Computed values

KCaNpCl$_{6}$ in #163
functional: r²SCAN+U
calculated band gap: 2.91 eV